{"formula": "Cd2AsI", "case": "two-dimensional crystal, two monolayers stacked with a 180° twist, iodine over hollow sites", "xc": "PBE+D3(BJ)", "interlayer binding energy of the bilayer [J m-2]": 0.288}
{"formula": "SnS2", "case": "two-dimensional crystal, 2L, parallel, top-layer S over bottom-layer Sn", "xc": "PBE+D3(BJ)", "conduction band minimum below the vacuum level [eV]": 5.4}
{"formula": "hexagonal MgCsBr3", "sg": "P63/mmc", "xc": "HSE06@PBE", "theoretical bandgap energy [eV]": 5.4}
{"formula": "Ta2SnSiC4", "sg": "P3m1", "case": "3 + 3 superlattice", "xc": "DFT (PBEsol)", "volume [Å³/atom]": 14}